Computed values

| Formula | Space group | System | Theory | Remark | Result |
|---|---|---|---|---|---|
| AlN(10-10) with NH2 and H coadsorbed one per site on all first-layer Al and N atoms respectively | - | band of the umbrella of CH3 bonded to N (3 modes per cell) at the reacting site after the step N-H* + Hf(NEtMe)4 → N-Hf(NEtMe)3* + HNEtMe, simulation cell of 0.9 nm² | PBEsol | not checked against measurements; the product may have lower forms | out-of-plane IR intensity per cell 0.6 km/mol |
| clean CoSi2(111) with the surface stacking sequence Si/Co/Si | - | surface Si atom (bonded to 3 Co and Si, and to Cl and Mo of the adsorbate; 0.1 Å above the adsorbate-free surface's top heavy atom) beside reacted MoCl5 (split into Cl3Mo (on Co and Si), Cl (on Co and Si) and Cl (on Si)), at a coverage of 0.91/nm² | RPBE ΔSCF on r2SCAN+rVV10 geometries | its lab check passed, but had no case like this; other products may be lower | Si 2p3/2 XPS peak position on a Fermi-referenced binding-energy scale calibrated with one measured line 99.80 eV; Si 2p3/2 binding energy shift relative to the substrate peak 0.30 eV |
| interphase boundary between the (110) faces of bcc molybdenum and CsCl-structure RuAl | - | bottom-up layer order, 4:2 surface-cell ratio, up to 2.8% applied strain, close-packed rows parallel | RPBE | the same calculation in r2SCAN missed its lab check; an idealized interface | work of adhesion between bottom Mo and top RuAl 4.74 J/m^2 |
| Bi-substituted InP (F-43m, P-site dopant fraction 6.25%, dopant concentration 1.2×10²¹ cm⁻³) | - | periodically arranged neutral impurities, cell dimensions from r2SCAN+rVV10 for the undoped crystal, no spin-orbit interaction | LAK on r2SCAN geometries | not checked against measurements | CB velocity ratio (doped/undoped, corrected for zone folding, at the EF expected for 1 e⁻ per dopant) 1.03; spectral weight retained by the unfolded CB at the energy that one electron per dopant would fill it to 84 %; fraction of conduction-band weight on bismuth at the level one electron per dopant would fill to 1.2 %; site-projected conduction-band weight (replaced atom, before doping, at the level reached with one electron per dopant) 2.6 % |
| Mo(110)-(2×1) with 0.5 ML of O in threefold hollow sites | - | Cl atom (bonded to Si, and to Mo of the surface) of intact adsorbed SiMe3Cl, at a coverage of 0.89/nm² | RPBE ΔSCF on r2SCAN+rVV10 geometries | its lab check passed, but had no case like this; at best metastable, as a reacted form is lower | Cl 2p3/2 XPS peak position on a Fermi-referenced binding-energy scale calibrated with one measured line 199.73 eV |
| epsilon-NiIn | P6/mmm | - | PBEsol | not checked against measurements | ballistic conductance per unit area across the (0001) plane 0.930 ×10¹⁵ S/m²; ballistic conductance per unit area across the (10-10) plane 0.344 ×10¹⁵ S/m²; ballistic conductance per unit area across the (11-20) plane 0.349 ×10¹⁵ S/m²; ballistic conductance per unit area across the (10-11) plane 0.723 ×10¹⁵ S/m²; mean ballistic G/A, averaged over all planes 0.579 ×10¹⁵ S/m² |
| CH3C(O)O* → CH3CO* + O* on Rh(111) | - | - | rev-vdW-DF2 | not checked against measurements | ΔEr (each adsorbed species calculated separately) 0.23 eV |
| adsorbed MoO2(NH2)Br on β-phase Mo2N(001) with a mixed Mo–N termination | - | - | optB88-vdW//rev-vdW-DF2 | the same calculation in rev-vdW-DF2 missed its lab check | formation energy referenced to solid Mo and gas-phase HBr, NH3, H2O and H2 -5.92 eV |